First-principles data

compound & symmetry & method & result \\
\hline
ZnCd7S6Se2 & P3m1 & SevenNet-0 (machine-learned potential) & incompressibility 50 GPa \\
TaNb5As6 & Amm2 & DFT-r2SCAN & atomic volume 18 Å3/atom \\